| compound | symmetry | system | functional | remark | electron effective mass [mₑ] |
|---|---|---|---|---|---|
| SnPbSi2O8 | Pm | - | GGA-PBEsol | - | 0.29 |
| SiGe5N8 | I-4 | - | GGA-PBE | - | 0.24 |
| scheelite-type lead tungstate | - | - | LAK | - | 1.04 |
| LiSrAl3P4 | P-43m | - | GGA-PBE | - | 0.20 |
| TiSn2S6 | C2/m | 2D sheet, 2-layer | r2SCAN+D3(BJ) | - | 1.04 |
| MgCdGe2P4 | I-4 | - | GLLB-SC | - | 0.25 |
| cubic perovskite BiAlO3 | Pm-3m | - | GGA-PBEsol | - | 0.19 |
| GeSb2Se2Te2 | R3m | - | rev-vdW-DF2 | doubtful: the gap is so narrow that the bands may be inverted | 0.13 |
| NaLiGeTeO6 | R3 | - | GGA-PBEsol | - | 0.48 |
| Zr2Br3Cl5 | P1 | - | PBE+D3(BJ) | doubtful | 3.14 |
| Al4AsP3 | P-43m | - | GGA-PBEsol | - | 0.29 |
| MgNiF4 | Cmmm | - | GGA-PBE | - | 2.22 |